- PaOs3B (Pm-3m, #221): r2SCAN+rVV10 enthalpy of formation -0.39 eV atom⁻¹